Simulation summary

Crystal & Space group & System & Method & Remark & E$_{surf}$ [J m-2] \\
\hline
marcasite-type RuP2 & Pnnm & (110) surface & r2SCAN+rVV10 & - & 2.3 \\
Ca3AuN & Pm-3m & (110) surface & GGA-PBE & - & 0.7 \\
PbLa$_{2}$F$_{2}$(01$\bar{1}$3) slab & P$\bar{3}$m1, #164 & - & r2SCAN meta-GGA & - & 0.6 \\
Pa & Fm-3m & (211) surface & r2SCAN meta-GGA & - & 1.8 \\
β-thorium disilicide(11$\bar{2}$0) slab & - & - & r2SCAN+rVV10 & - & 1.2 \\
lanthanum oxytelluride(1 0 5) slab & I4/mmm, #139 & - & r2SCAN meta-GGA & - & 0.8 \\
TlZrTe2 & R-3m & (0001) surface, another cut & r2SCAN+rVV10 & - & 0.4 \\
B2 PdBe(2 1 0) slab & Pm$\bar{3}$m, #221 & - & r2SCAN meta-GGA & - & 1.9 \\
ordered Cd$_{0.5}$Zn$_{0.5}$O(1 0 3) slab & I$\bar{4}$2d, #122 & - & r2SCAN+rVV10 & - & 1.3 \\
Ba$_{2}$Ni$_{3}$N$_{2}$(0 1 0) slab & Cmce, #64 & - & r2SCAN+rVV10 & - & 0.8 \\
Be$_{2}$(BO$_{3}$)(OH) & P2$_{1}$, #4 & (1 0 $\bar{1}$) surface plane & r2SCAN+rVV10 & - & 1.0 \\
Nb$_{2}$WTc(1 1 0) slab & Fm$\bar{3}$m, #225 & - & r2SCAN+rVV10 & - & 3.3 \\
Ir$_{3}$Ge$_{7}$(3 2 1) slab & Im$\bar{3}$m, #229 & - & r2SCAN meta-GGA & - & 1.0 \\
Ho$_{2}$RhSi$_{3}$(0001) slab & P6$_{3}$/mmc, #194 & - & r2SCAN meta-GGA & - & 1.9 \\
dimanganese boride(1 0 1) slab & I4/mcm, #140 & no spin & GGA-PBE & - & 3.6 \\
PbCe2N2 (101) surface & I4/mmm, tetragonal & - & r2SCAN meta-GGA & perhaps lowered by a distortion & 0.7 \\
calcium nickel nitride(1 0 1) slab & P4$_{2}$/mmc, #131 & no spin & r2SCAN meta-GGA & - & 1.5 \\
CsReRuP2 & I-4m2 & (001) surface, another cut & GGA-PBE & - & 0.5 \\
PdInCl$_{7}$(1 1 1) slab & C222, #21 & - & r2SCAN+rVV10 & - & 0.2 \\
CaSn3 & Pm-3m & (211) surface & GGA-PBE & - & 0.5 \\
B2 thorium monotelluride(1 1 0) slab & - & - & r2SCAN+rVV10 & - & 1.1 \\
lead fluoride(1 1 0) slab & Fm$\bar{3}$m, #225 & - & r2SCAN meta-GGA & - & 0.3 \\
antiperovskite Ca$_{3}$SnO(1 1 0) slab & - & another cut & r2SCAN+rVV10 & may be polar & 1.5 \\
barium imide(0 1 0) slab & Pnma, #62 & - & r2SCAN+rVV10 & perhaps lowered by a distortion & 0.5 \\